Simulation summary

## C<sub>10</sub>H<sub>4</sub>Br<sub>4</sub>N<sub>2</sub> (space group #2)
r2SCAN+rVV10 results
nearest neighbours (C–H): 1.08 Å
nearest neighbours (C–N): 1.31 Å
nearest neighbours (C–C): 1.38 Å
nearest neighbours (C–Br): 1.89 Å

## La<sub>8</sub>IrPt<sub>2</sub>C (space group #10)
r2SCAN results
electrons per atom (filled shells, La 5d): 2.0
band centre from the Fermi level (filled shells, La 5d): -1.93 eV
electrons per atom (filled shells, La 4f): 0.2
band centre from the Fermi level (filled shells, La 4f): -2.14 eV
electrons per atom (filled shells, Ir 5d): 7.9
band centre from the Fermi level (filled shells, Ir 5d): -2.99 eV

## CaYRhGe<sub>2</sub> (space group #12)
r2SCAN results
mean interband ε2 from 800 to 2500 nm: 22

## BaIrSi<sub>2</sub> (space group #166)
r2SCAN results
formation energy: -0.70 eV/atom

## CuP4S3Br (space group Cmce)
r2SCAN+rVV10 results
hole mass (along a): 2.0 m_e
hole mass (along b): 4.3 m_e
hole mass (along c): 6.0 m_e

## Y<sub>2</sub>MgIn (space group #123)
r2SCAN results
width of hyperbolic range: 0.07 eV
mean interband ε2 from 800 to 2500 nm: 25

## RbCuCl<sub>3</sub> (rubidium copper trichloride) (space group #194)
r2SCAN+rVV10 results
formation energy: -1.41 eV/atom

## CsYZnO<sub>3</sub> (space group #63)
r2SCAN results
field gradient Vzz (Cs): 10.3 ×10²¹ V/m²
field gradient's asymmetry (Cs): 0.12
quadrupole coupling size (Cs): 0.855 MHz
highest NQR line (Cs): 0.183 MHz
field gradient Vzz (Y): 8.99 ×10²¹ V/m²
field gradient's asymmetry (Y): 0.59

## EuNiIn<sub>2</sub> (space group #63)
r2SCAN results
shear modulus: 30.1 GPa
Young's modulus: 77.4 GPa
Poisson ratio: 0.28
density: 8.26 g/cm³
hydrostatic bulk modulus: 56.7 GPa
universal anisotropy index: 1.0

## LaAgIn6 (space group Cmmm)
r2SCAN results
electrons per atom (filled shells, La 5d): 2.5
band centre from the Fermi level (filled shells, La 5d): -2.22 eV
electrons per atom (filled shells, La 4f): 0.1
band centre from the Fermi level (filled shells, La 4f): -1.20 eV
electrons per atom (filled shells, Ag 4d): 9.8
band centre from the Fermi level (filled shells, Ag 4d): -4.94 eV

## Pu3Br7F (space group Cm)
r2SCAN+rVV10 results
electrons per atom (filled shells, F 2p): 5.5
band centre from the Fermi level (filled shells, F 2p): -7.86 eV

## YPd<sub>9</sub>Ga<sub>2</sub> (space group #123)
r2SCAN results
states at the Fermi level per eV per atom of its element (Y 4d): 0.36
states at the Fermi level per eV per atom of its element (Pd 4d): 0.64
states at the Fermi level per eV per atom of its element (Ga 4s): 0.18
states at the Fermi level per eV per atom of its element (Ga 4p): 0.19

## AgMgPO4 (space group I-4)
HSE06 results
theoretical band gap: 4.15 eV

## C<sub>23</sub>H<sub>45</sub>N<sub>3</sub>O<sub>3</sub> (space group #1)
HSE06 results
theoretical band gap: 6.39 eV

## CoRuAsO<sub>6</sub> (space group #163)
r2SCAN+U results
electrons per atom (filled shells, As 4p): 1.1
band centre from the valence band top (filled shells, As 4p): -6.36 eV
electrons per atom (filled shells, O 2p): 4.9
band centre from the valence band top (filled shells, O 2p): -3.67 eV

## GaSn<sub>2</sub>Bi (space group #122)
r2SCAN+rVV10 results
shear modulus: 21.9 GPa
Young's modulus: 56.4 GPa
Poisson ratio: 0.29
density: 6.44 g/cm³
hydrostatic bulk modulus: 44.1 GPa
universal anisotropy index: 0.47

## LaRhPdP<sub>2</sub> (space group #129)
r2SCAN results
states at the Fermi level per eV per atom of its element (La 5d): 0.32
states at the Fermi level per eV per atom of its element (La 4f): 0.084
states at the Fermi level per eV per atom of its element (Rh 4d): 0.29
states at the Fermi level per eV per atom of its element (Pd 4d): 0.35
states at the Fermi level per eV per atom of its element (P 3p): 0.29

## Au<sub>2</sub>AlSn<sub>2</sub> (space group #36)
r2SCAN results
wavelength (dip in reflectance): 390 nm
reflectance (dip in reflectance): 53 %

## Pd3AuO6 (space group Cmmm)
r2SCAN results
electrons per atom (filled shells, Pd 4d): 8.1
band centre from the Fermi level (filled shells, Pd 4d): -3.74 eV
electrons per atom (filled shells, Au 5d): 9.1
band centre from the Fermi level (filled shells, Au 5d): -3.76 eV
electrons per atom (filled shells, O 2p): 4.8
band centre from the Fermi level (filled shells, O 2p): -4.67 eV

## IrZn<sub>4</sub> (space group #229)
r2SCAN results
states at the Fermi level per eV per atom of its element (Ir 5d): 0.32
states at the Fermi level per eV per atom of its element (Zn 3d): 0.010

## ZrMo<sub>6</sub>S<sub>8</sub> (space group #148)
r2SCAN results
volume: 17.5 Å³/atom

## K<sub>3</sub>(BF<sub>4</sub>)F<sub>2</sub> (space group #36)
r2SCAN results
nearest neighbours (B–F): 1.38 Å
nearest neighbours (K–F): 2.52 Å

## Bi<sub>24</sub>O<sub>33</sub>(AsO<sub>4</sub>)<sub>2</sub> (space group #16)
HSE06 results
theoretical band gap: 2.77 eV

## Ca<sub>2</sub>Rh<sub>3</sub>Ga<sub>5</sub> (space group #72)
r2SCAN results
nearest neighbours (Rh–Ga): 2.47 Å
nearest neighbours (Ca–Rh): 3.00 Å